crystal  space group  functional  c33 [GPa]  c44 [GPa]  Poisson's ratio from the Hill-averaged bulk and shear moduli  longitudinal wave speed cL in a polycrystal [km s⁻¹]  polycrystalline transverse sound velocity [km s⁻¹]  θD^el [K]
Ti4MoRu3  P4/mmm  PBEsol  390.2  78.45  0.315  6.365  3.306  452.6